Calculated properties

## non-crystalline InGaZnO4, O atom (of a hydroxyl; neighbours In at 2.23 Å (which has 5 O), In at 2.28 Å (6 O), In at 2.52 Å (6 O); H at 0.974 Å; 0.97 Å from the defect) at interstitial H (charge +1; as a hydroxyl; nearest metals In at 2.4 Å, In at 2.6 Å, Ga at 2.9 Å, In at 3.0 Å and Ga at 3.1 Å), 1 eV broadening, energy scale calibrated to ZnO's measured peak
r2SCAN with half a core hole results
remark: such values missed their lab check; a learned potential made the glass
O K-edge XANES onset energy at σ = 0.25 Mb: 533.62 eV
E_centroid (O K-edge XAS, 528–548 eV): 539.71 eV
photon energy of the 1st of 2 absorption maxima at the oxygen K edge: 536.5 eV
position of the 2nd of 2 oxygen K-edge absorption peaks: 540.4 eV

## amorphous indium gallium zinc oxide with an atomic ratio of In:Ga:Zn = 1:1:2, O atom (of a hydroxyl; neighbours Ga at 1.94 Å (which has 4 O), Zn at 2.05 Å (4 O), Zn at 2.21 Å (5 O); H at 0.998 Å; 1.0 Å from the defect) at interstitial H (charge +1; as a hydroxyl; nearest metals Ga at 2.4 Å, Zn at 2.5 Å, Zn at 2.6 Å, Zn at 2.8 Å and Ga at 2.9 Å), 1 eV broadening, energy scale calibrated to ZnO's measured peak
r2SCAN with a full core hole results
remark: such values missed their lab check; a learned potential made the glass
O K-edge XANES onset energy at σ = 0.25 Mb: 534.18 eV
E_centroid (O K-edge XAS, 528–548 eV): 539.43 eV
photon energy of the 1st of 2 absorption maxima at the oxygen K edge: 538.6 eV
position of the 2nd of 2 oxygen K-edge absorption peaks: 546.4 eV

## amorphous indium gallium zinc oxide with an atomic ratio of In:Ga:Zn = 3:1:2, O atom (neighbours Zn at 1.96 Å (which has 4 O), Zn at 1.97 Å (4 O), Zn at 1.98 Å (4 O), Zn at 2.01 Å (4 O)), defect-free, quenched sample 3, rearranged to a lower form, 1 eV broadening, energy scale calibrated to ZnO's measured peak
r2SCAN with a full core hole results
remark: such values missed their lab check; a learned potential made the glass
O K-edge XANES onset energy at σ = 0.25 Mb: 532.42 eV
E_centroid (O K-edge XAS, 528–548 eV): 538.39 eV
photon energy of the 1st of 2 absorption maxima at the oxygen K edge: 536.4 eV
position of the 2nd of 2 oxygen K-edge absorption peaks: 541.3 eV